First-principles data

We ran r2SCAN on r2SCAN+rVV10 geometries on a surface W atom (bonded to 10 W, and to S of the adsorbate; level with the adsorbate-free surface's top heavy atom; one of 2 alike) beside reacted HexSH (split into C6H13S (on W) and H (on W)) on clean W(110) (coverage 0.88 per nm²) (remark: other products may be lower) and found that its Bader atomic charge q(W) in the electronic ground state is 0.14 e, its final-state partial charge on W from Bader analysis, including the charge of the core hole is -0.43 e and its spread of the W 4f7/2 initial-state shifts across like atoms (highest minus lowest) is 0.06 eV. When a defect pair of a nitrogen atom occupying a sulfur lattice site and a sulfur vacancy defect in 2H-tungsten disulfide [P6$_3$/mmc] (2H polytype, at the measured lattice, charge +1, atom: W with 1 N at 1.94 Å and 4 S at 2.37 to 2.38 Å, 1.9 Å from the defect) is calculated with r²SCAN, the ground-state q$_{Bader}$(W) is 1.51 e and the shift in the QTAIM atomic charge of W from its value in the defect-free crystal is 0.13 e. We ran r²SCAN on a defect pair of a nitrogen atom occupying a selenium lattice site and an oxygen atom occupying a selenium lattice site in 2H-tungsten diselenide (2H polytype, at the measured lattice, charge -1, atom: W with 1 N at 2.02 Å, 1 O at 2.09 Å and 4 Se at 2.54 to 2.55 Å, 2.0 Å from the defect) and found that its ground-state q$_{Bader}$(W) is 1.46 e and its shift in the QTAIM atomic charge of W from its value in the defect-free crystal is 0.36 e.